Computed values

Crystal & Space group & System & Method & Remark & Energy change of the overall reaction per etched atom [eV] \\
\hline
SnF4(001) facet & - & reaction Sn* + 4 F* + CH3SH(g) → Sn vacancy + SnF3(SCH3)(g) + HF(g) at a top Sn atom (originally bonded to 6 F), simulation cell with a 1.65 nm² cross-section parallel to the surface & r2SCAN+rVV10 & this method missed its lab check on which materials etch & 4.22 \\
fluorinated monoclinic ZrO2(-111), with 18.0 F per nm² & - & reaction Zr* + 4 F* + 3 Sn(acac)2(g) → Zr vacancy + ZrF(acac)3(g) + 3 SnF(acac)(g) at a top Zr atom (originally bonded to 6 F; already out on the surface, 6.4 Å from its lattice site), in a rebuilt form of the surface, 1.33 nm² cell & HSE06-D3(BJ)//r2SCAN+rVV10 & r2SCAN+rVV10 missed its lab check on which materials etch; the surface has many rebuilt forms, and lower ones may exist; the surface is metastable, as it has a lower form & 1.63 \\
MnCl2(10-14) facet & - & reaction Mn* + 2 Cl* + 2 CF3COOH(g) → Mn vacancy + Mn(CF3COO)2(g) + 2 HCl(g) at a top Mn atom (originally bonded to 5 Cl), simulation cell with a 1.58 nm² cross-section parallel to the surface & ωB97M-V//r2SCAN+rVV10 & r2SCAN+rVV10 missed its lab check on which materials etch & 3.34 \\
(-111)-oriented β-ZrF4 surface & - & reaction Zr* + 4 F* + 4 HBr(g) → Zr vacancy + ZrBr4(g) + 4 HF(g) at a top Zr atom (originally bonded to 6 F), simulation cell with a 1.80 nm² cross-section parallel to the surface & HSE06-D3(BJ)//r2SCAN+rVV10 & r2SCAN+rVV10 missed its lab check on which materials etch & 2.82 \\
GaF3 (01-12) with one GaF3 unit added & - & reaction Ga* + 3 F* + 3 CH3OH(g) → Ga(OCH3)3(g) + 3 HF(g) at the added Ga atom (originally bonded to 6 F), simulation cell with a 2.01 nm² cross-section parallel to the surface & HSE06-D3(BJ)//r2SCAN+rVV10 & r2SCAN+rVV10 missed its lab check on which materials etch & 3.26 \\
β-ZrF4(100) with one additional formula unit of ZrF4 & - & reaction Zr* + 4 F* + 3 HI(g) → ZrFI3(g) + 3 HF(g) at the added Zr atom (originally bonded to 6 F), simulation cell with a 1.54 nm² cross-section parallel to the surface & HSE06-D3(BJ)//r2SCAN+rVV10 & r2SCAN+rVV10 missed its lab check on which materials etch & 2.25 \\
AgCl(100) facet & - & reaction Ag* + Cl* + TMEDA(g) → Ag vacancy + AgCl(TMEDA)(g) (TMEDA = tetramethylethylenediamine) at a top Ag atom (originally bonded to 4 Cl), simulation cell with a 1.81 nm² cross-section parallel to the surface & ωB97M-V//r2SCAN+rVV10 & not checked against measurements; the whole slab distorted, so it may not be the real surface & 1.58 \\
α-AlF3(01-12) at its sixfold site & - & reaction Al* + 3 F* + 3 Hdmae(g) → Al vacancy + Al(dmae)3(g) + 3 HF(g) (dmae = 2-dimethylaminoethoxide) at a top Al atom (originally bonded to 6 F), 1.92 nm² cell & RPBE//r2SCAN+rVV10 & r2SCAN+rVV10 missed its lab check on which materials etch & 4.27 \\
MgF2(110) & - & reaction Mg* + 2 F* + CH3CN(g) → Mg vacancy + MgF2(CH3CN)(g) at a top Mg atom (originally bonded to 5 F), 1.58 nm² cell & HSE06-D3(BJ)//r2SCAN+rVV10 & not checked against measurements & 4.89 \\
fluorinated (110)-oriented rutile SnO2 with a surface fluorine concentration of 9.3 atoms nm⁻² & - & reaction Sn* + 4 F* + 2 SiBr4(g) → Sn vacancy + SnF2Br2(g) + 2 SiFBr3(g) at a top Sn atom (originally bonded to 5 O and 1 F), simulation cell with a 1.29 nm² cross-section parallel to the surface & rev-vdW-DF2//r2SCAN+rVV10 & r2SCAN+rVV10 missed its lab check on which materials etch; sensitive to the slab's thickness & 2.56 \\
bare β-Ga2O3(010) & - & reaction Ga* + 3 Hdmae(g) → Ga vacancy holding 3 H + Ga(dmae)3(g) (dmae = 2-dimethylaminoethoxide) at a top Ga atom (originally bonded to 3 O), 1.37 nm² cell & RPBE//r2SCAN+rVV10 & r2SCAN+rVV10 missed its lab check on which materials etch; the surface is metastable, as it has a lower form & -2.35 \\
solid LaCl3 & P63/m & etch reaction LaCl3(s) + 2 HNMe2(g) → LaCl(NMe2)2(g) + 2 HCl(g) & RPBE//r2SCAN+rVV10 & only r2SCAN+rVV10 has a lab check's verdict & 4.24 \\